Simulation summary

Compound, System, Theory, H-O Mayer bond order (longer reacting bond in the second reactant)
gas-phase reaction Zr(N(CH3)2)4 + HOSiH2OSiH2OH → Zr(OSiH2OSiH2OH)(N(CH3)2)3 + HN(CH3)2, second reactant: a molecular model of a pair of neighbouring silanols; surface modeled: silica, ωB97X-D3(BJ), 0.93